Computed values

HSE06+D3 predicts that chalcopyrite zinc silicon diarsenide has an E_form of -0.24 eV/atom. When it is measured, the formation enthalpy is -92.9 kJ/mol. r²SCAN predicts that cubic calcium zinc oxide Ca₃ZnO in Pm3̄m, cubic has an E_form of -1.33 eV/atom.